Simulation summary

With PBE, we obtain for BaAlGe [P-6m2] ((0001) biaxial strain, ε∥ = +2.25%, ε⊥ = 0) an avg. NN distance rNN of 2.944 Å, a shortest Al–neighbor distance in the first coordination shell of 2.588 Å and a longest Al bond length in the first coordination shell of 2.588 Å.